Computed values

a twofold-coordinated N with a dangling bond (bonded to two Si) near the Si2N2O/Si(001) interface (4.6 Å into the amorphous Si2N2O from interface 1, total charge 0, reaction: N-H + H′2 → N-H′ + HH′) was studied in r2SCAN+rVV10 (remark: one path at one site in one model; not checked against measurements), where its initial-state energy relative to the isolated neutral passivated site and gas-phase H2 equals 0.39 eV and its ΔE of the final state (reference: passivated site alone at q = 0 and free H2) equals 0.39 eV. Within rev-vdW-DF2, CH4_ads on nickel (111) (remark: this method missed its lab check) is found to have an adsorption energy (negative values indicate binding) of -0.13 eV. Sn_2 cluster on the clean AlN(10-10) surface (lowest-energy structure found, unreacted with the surface) was studied in r2SCAN+rVV10 (remark: this method missed its lab check), where its per-atom dissociation energy of the supported cluster into isolated adatoms equals 0.31 eV, its detachment energy of one atom to an isolated adatom equals 0.61 eV and its cohesive energy per atom of the adsorbed cluster, including its bonding to the surface, vs. free atoms (positive = bound) equals 3.15 eV. Within rev-vdW-DF2//r2SCAN+rVV10, the reaction HfCl4 → HfCl3* + Cl* (dissociative adsorption) on Pt(111) clean surface (periodic surface cell, 1.07 nm²) (remark: r2SCAN+rVV10 missed its lab check on barriers; its electronic state is in doubt) is found to have an activation energy with respect to the adsorbed reactant of 0.33 eV, a transition state energy with respect to the isolated reactants of -1.20 eV, an activation energy for the back reaction of 0.25 eV and a max(E_j − E_i) over all states i and later states j of the reaction path of 0.33 eV. the reaction Al(Me-amd)I2* → Al(Me-amd)I* + I* on Al/Co-terminated CoAl(110) (Me-amd: N,N'-dimethylacetamidinate) was studied in optB88-vdW//rev-vdW-DF2 (remark: this method puts whole depositions too far uphill; an adsorbate has partly split; a bond is so stretched that an adsorbate may be little more than its pieces), where its reaction energy relative to isolated adsorbed species, without coadsorbate interactions equals -0.30 eV. O vacancy with added H near the amorphous Al2O3/amorphous InGaZn4O7 interface (0.4 angstroms inside the Al2O3 (amorphous) from interface 2) was studied in HSE06 hybrid DFT (remark: one site in one model; one charge is only metastable; the passivant doesn't stay bonded at the defect; a nearby site is lower; a lower state of another sort isn't counted; includes a wider rearrangement of the stack; an unsure charge correction; this method missed its lab check), where its trap energy E_T − E_V for the +3/+1 transition, with respect to the a-InGaZn4O7 valence band equals 3.24 eV. the elementary step Cu(CH3CH(CH2)NC(CH3)NCH(CH3)CH3)* ⟶ Cu* + CH3CH(CH2)NC(CH3)NCH(CH3)CH3* on Al-terminated θ-phase CuAl2(001) was studied in optB88-vdW//rev-vdW-DF2 (remark: this method puts whole depositions too far uphill; the surface itself rearranges), where its reaction energy relative to isolated adsorbed species, without coadsorbate interactions equals -0.15 eV. One NO molecule in carbon-doped oxide (SiCOH) with one CH3 for every three Si (amorphous Si30C10O55H30 model) (at rest in the deepest energy well of a single cell, centered 2.82 Å from the closest atom of the undisturbed matrix, with a closest contact of 2.70 Å between O and H) was studied in r2SCAN+rVV10 (remark: the glass is a bond-switching model; the search can miss sites where the gas takes an electron or reacts), where its net charge of the molecule from Bader analysis equals -0.02 e, its spin moment on the molecule normalized to the free-molecule value equals 0.99, its molecular bond length equals 1.166 Å, its displacement of the most displaced atom of the amorphous host equals 0.10 Å and its strain energy of the glass network equals 0.01 eV. gaseous Cr(CO)5 (name: pentacarbonylchromium) was studied in ωB97M-V//ωB97X-D3(BJ), where its C-centred 2p character of the orbital holding the additional electron in the structurally relaxed anion equals 41 %, its Cr-centred 3d character of the orbital holding the additional electron in the structurally relaxed anion equals 30 %, its O-centred 2p character of the orbital holding the additional electron in the structurally relaxed anion equals 19 %, its fraction of the relaxed anion's excess-electron orbital outside the occupied free-atom shells equals 5 % and its RMS radius of the excess-electron orbital in the relaxed anion equals 2.0 Å. The reaction O-[C4H12NSi]* + HfCp2Cl2 → O-Hf(C5H5)2Cl* + [C4H12NSi]Cl (HfCp2Cl2 = dichlorobis(cyclopentadienyl)hafnium) at a full inhibitor layer of bis(dimethylamino)dimethylsilane (bound by SiMe2(NMe2)2 + H* → SiC4H12N* + C2H7N; 1.7 per nm²), less one molecule per cell, on amorphous HfO2 surface with an OH density of 6.7 nm⁻² (1.19 nm² slab cell, gas phase at 10 Pa) was studied in transition-state theory on HSE06-D3(BJ)//r2SCAN+rVV10 (remark: not checked against measurements; an unconfirmed saddle; one patch of a glass that a learned potential made; with estimated vibrations), where its log10 of the net rate per site in s⁻¹ at 150 °C, ignoring competing reactions equals -19.5, its log10 of the net rate per site in s⁻¹ at 250 °C, ignoring competing reactions equals -13.3 and its log10 of the net rate per site in s⁻¹ at 350 °C, ignoring competing reactions equals -10.5. the reaction MoCl5* + Si* → MoCl4* + SiCl* on Si-terminated Mo5Si3(110) was studied in r2SCAN+rVV10//rev-vdW-DF2 (remark: the same calculation in rev-vdW-DF2 missed its lab check; further bonds break past the saddle), where its E_TS − E_IS, with the reactants adsorbed separately as the initial state equals 1.15 eV. Within r2SCAN+rVV10, the reaction PCl3(g) → PCl2* + Cl* (dissociative adsorption) at two bonded surface atoms (bare Si and bare Si) on otherwise H-terminated Si(110) (periodic surface cell, 1.25 nm²) (remark: not checked against measurements) is found to have a binding energy before reaction (negative if bound) of -0.67 eV and an energy of the product relative to the separated reactants of -3.08 eV.